Calculations on In4NSb3 (Amm2, orthorhombic) with LDA yield an enthalpy of formation of 0.11 eV/atom.

With SevenNet-0 (machine-learned potential), we obtain for Ba2ZrTiO6 (P4mm, tetragonal) an enthalpy of formation of -3.20 eV/atom.

Calculations on ordered Si0.5Sn0.5 (P63/mmc, hexagonal) with PBEsol (remark: doubtful: it includes the strain energy of another functional's geometry) yield an enthalpy of formation of 0.34 eV/atom.

Calculations on Nb6AlSiC4 (P-6m2, hexagonal) with WC yield an enthalpy of formation of -0.66 eV/atom.

With PBEsol, we obtain for Ge2CSe6 (C222, orthorhombic) an enthalpy of formation of 0.34 eV/atom.

Calculations on TiCrC2 (P4/mmm) with LDA (remark: not the ground state; doubtful) yield an enthalpy of formation of -0.38 eV/atom.

With PBEsol, we obtain for Fe2Co5Ni3 (P3m1, trigonal) an enthalpy of formation of 0.04 eV/atom.

Calculations on Y2ScInN4 (P2/m, monoclinic) with LDA yield an enthalpy of formation of -1.65 eV/atom.

Calculations on ScPb2PS6 (Fm-3m, cubic) with SCAN (remark: doubtful: it includes the strain energy of another functional's geometry) yield an enthalpy of formation of -0.49 eV/atom.

Calculations on CuPt-ordered GaP0.5As0.5 with PBEsol (remark: doubtful: it includes the strain energy of another functional's geometry) yield an enthalpy of formation of -0.34 eV/atom.

With PBE, we obtain for GeSb2Se4 (I-4m2, tetragonal) an enthalpy of formation of -0.16 eV/atom.

Calculations on PbCdTe2O6 (Pm, monoclinic) with PBEsol yield an enthalpy of formation of -1.08 eV/atom.

With MACE-MPA-0 (machine-learned potential), we obtain for IrPt (R-3m, rhombohedral) an enthalpy of formation of 0.08 eV/atom.

Calculations on ErZrC4 (Pmmm) with PET-OMat-S (machine-learned potential) yield an enthalpy of formation of 0.24 eV/atom.

Calculations on Ga2AlN3 (Cc, monoclinic) with PBE+D3(BJ) (remark: doubtful: it includes the strain energy of another functional's geometry) yield an enthalpy of formation of -0.86 eV/atom.

Calculations on AuGaBr4 (Cmmm, orthorhombic) with PBE+D3(BJ) yield an enthalpy of formation of -0.57 eV/atom.